DFT results

Q: What does r²SCAN give for the P impurity in the coherent twin boundary (Σ3 [1-10](111) symmetric tilt) of FCC Ir (1.3 solute atoms per nm²) (remark: this method missed its lab check)?
A: The segregation energy at the most stable site, relative to the most stable site in bulk Ir (negative = bound) is -0.18 eV.